Task: estimate the transition-state theory on optB88-vdW//r2SCAN+rVV10 result for tetrakis(dimethylamido)hafnium adsorbed on a full inhibitor layer of butylphosphonic acid (bound by BuPO3H2 + H* → PC4H10O3* + H2; 5.1 per nm²), less one molecule per cell, on H-terminated Si(100)-(2×1), one H per surface dimer atom (cell footprint 1.18 nm²) (remark: not checked against measurements; with estimated vibrations).
Answer: log10 of the rate constant of molecular desorption in s⁻¹ (150 °C) 8.8, log10 of the rate constant of molecular desorption in s⁻¹ (250 °C) 10.8 and log10 of the rate constant of molecular desorption in s⁻¹ (350 °C) 12.1

Q: What does r2SCAN+rVV10 give for the reaction In(HCOO)* + 2 F* → In vacancy + InF2(HCOO)(g) at a top In atom (originally bonded to 3 O and 3 F) on fluorinated (111) surface of cubic bixbyite In2O3, 3.4 F atoms/nm² (simulation cell with a 1.78 nm² cross-section parallel to the surface) (remark: not checked against measurements; a state may be metastable)?
A: The desorption energy of the etch product is 6.05 eV.

Task: estimate the LAK + Boltzmann transport result for Si-terminated fluorite CoSi2(100) with a flat, clean surface (single primitive cell in the surface plane, no lateral supercell) (remark: the same calculation in r2SCAN missed its lab check on pure metals; the bare face reconstructs in a wider cell).
Answer: diffuseness 1 - p of electron scattering (share of drift momentum lost, 0 if specular) 0.048, added resistivity times thickness per surface of a thick film 0.78 μΩ cm nm, diffuseness 1 - p of electron scattering (share of drift momentum lost, 0 if specular) (before relaxation) 0.052 and added resistivity times thickness per surface of a thick film (if it were fully diffuse) 16.28 μΩ cm nm

Q: What does r2SCAN-D4//ωB97X-D3(BJ) give for the gas-phase dissociative ionization e⁻ + MoF2Cl → MoFCl⁺ + F + 2 e⁻ (remark: not checked against measurements)?
A: The thermochemical threshold energy at 0 K is 14.03 eV.

Task: estimate the HSE06 ΔSCF result for an added F atom (bonded to 1 Zn at 2.05 Å and 1 In at 2.19 Å with an angle of 107°; 1.1 Å into the amorphous InGaZnO4 from the interface) at an O vacancy with added 2 F (charge 0; 2.0 Å into the amorphous InGaZnO4 from the interface) in a stack of amorphous SiO2 on amorphous InGaZnO4 (model 2) (remark: atoms' shifts narrowly missed their lab check; one small model of the interface).
Answer: core-level F 1s binding energy (from the valence band maximum of amorphous InGaZnO4, calibrated to one measured line) 682.18 eV

Task: estimate the r2SCAN result for interstitial H in amorphous Ga-Zn oxide (Ga:Zn = 1:1) (162-atom sample no. 2, Fermi level at the conduction band minimum, against ½H2) (remark: a learned potential made the glass; not checked against measurements; includes a lasting rearrangement of the glass).
Answer: formation energy at the most stable site (charge -1, as a hydroxyl beside two trapped electrons) -0.13 eV

Q: What does r2SCAN give for a C substitutional on O adjacent to the Li interstitial in alpha-quartz silicon(IV) oxide (charge 0, C1 symmetry, atom: the defect's C, with 3 Si as neighbours) (remark: further local modes may be missing)?
A: The single-atom (Einstein) wavenumber (stiffest axis, with all other atoms held) is 897 cm-1, the single-atom (Einstein) wavenumber (middle axis, with all other atoms held) is 817 cm-1 and the single-atom (Einstein) wavenumber (softest axis, with all other atoms held) is 453 cm-1.

Q: What does HSE06 give for a regular Si-Si bond near the interface of SiO2 on Si(001) under 1.5% biaxial compression (d = 1.5 Å into Si from interface 1, site coordinated by 1 O and 3 Si atoms) (remark: one site in one model; one charge is only metastable; a lower state of another sort isn't counted; this method missed its lab check; includes rebonding)?
A: The mass-weighted displacement ΔQ between the charge states (+2/0) is 8.8 amu^½ Å.

Q: What does transition-state theory on optB88-vdW//r2SCAN+rVV10 give for the reaction Mo(PhEt)2 → C16H19Mo* + H* (by C-H scission; Mo(PhEt)2 = bis(ethylbenzene)molybdenum) at a full inhibitor layer of butanethiol (bound by BuSH → C4H9S* + ½ H2; 5.9 per nm²) on clean Mo(110) (in-plane cell area 1.54 nm², pressure of the gas 10 Pa) (remark: not checked against measurements; a structure isn't fully relaxed; from a constrained structure, not a true saddle; the final products' energy is unknown; the inhibitors move aside, over an unknown barrier; with estimated vibrations)?
A: The log10 of the net rate per site in s⁻¹, ignoring competing reactions (150 °C) is -47.9, the log10 of the net rate per site in s⁻¹, ignoring competing reactions (250 °C) is -39.2 and the log10 of the net rate per site in s⁻¹, ignoring competing reactions (350 °C) is -33.2.

Q: What does r2SCAN give for a Zn atom (bonded to 4 O; to 5 O without the defect; 2.07 Å from the defect) at an O vacancy (charge 0; the missing O was bonded to 1 In, 1 Ga and 2 Zn; nearest metals Zn at 2.1 Å, Ga at 2.2 Å, In at 2.3 Å, Zn at 2.4 Å and Zn at 3.0 Å) in reduced-density amorphous InGaZnO4 (ρ = 4.75 g cm⁻³) (remark: not checked against measurements; a learned potential made the glass; with the core hole its sign may differ)?
A: The initial-state Zn 1s binding-energy shift (relative to its element's mean in the defect-free film) is 0.25 eV and the initial-state Zn 1s binding-energy shift (relative to the same atom without the defect) is 0.68 eV.

Task: estimate the ωB97M-V/SMD//B3LYP-D4 result for the third transition state in the aqueous cleavage of the Si-N bond of SiF3-N(SiH3)2 (a cluster model of silicon nitride) by H3PO4 with H3O⁺ (3 further explicit waters, etchant at 1 mol/L, its parts already together, associative path; at this point: Si-N breaks).
Answer: Si-N Wiberg bond order (bond to the leaving group) 0.14, intrinsic atomic orbital charge on the central Si 2.10 e and intrinsic atomic orbital charge on the leaving N -1.16 e

Q: What does scalar-relativistic PBE0 give for an isolated pair of neutral Te and Hg atoms (lowest electronic state found, relative to the separate atoms) (remark: not checked against measurements)?
A: The interaction energy (0.9 Å apart) is 557.0 eV, the interaction energy (1 Å apart) is 354.0 eV, the interaction energy (1.1 Å apart) is 225.5 eV, the interaction energy (1.2 Å apart) is 144.4 eV, the interaction energy (1.3 Å apart) is 93.14 eV and the interaction energy (1.4 Å apart) is 60.39 eV.

Q: What does ωB97M-V without VV10//ωB97X-D3(BJ) give for gaseous Al(NCO)3 (name: tris(isocyanato)aluminium) (remark: not checked against measurements)?
A: The mean static electronic polarizability is 12.6 Å³.

Task: estimate the B2GP-PLYP-D3(BJ)//ωB97X-D3(BJ) result for the gas-phase dissociative ionization e⁻ + PH2(tBu) → PH(tBu) + H⁺ + 2 e⁻ (remark: not checked against measurements).
Answer: thermochemical threshold energy at 0 K 16.94 eV

Q: What does rev-vdW-DF2//r2SCAN+rVV10 give for the removal of one surface atom as GaCl3(g) on HCl/GaN(10-10) (6.1 molecules nm⁻² adsorbed on the clean surface) (simulation cell with a 0.99 nm² cross-section parallel to the surface) (remark: not checked against measurements; an upper bound)?
A: The removal energy (at the easiest site found, with any ligands taken from the surface) is 5.60 eV.

Q: What does rev-vdW-DF2 give for the (11-21) surface of VSi2 [P6222] (outer planes as cut: VSi2/Si/VSi/VSi2 at depths of 0.0/0.3/0.4/1.8 Å) (remark: not checked against measurements)?
A: The surface energy is 2.74 J/m2.